First-principles data

crystal & symmetry & theory & cell length a [Å] & unit cell dimension b [Å] & lattice parameter c [Å] \\
\hline
orthorhombic Al7GaN8 & Fmm2 & HSE06 & 6.586 & 8.397 & 11.41 \\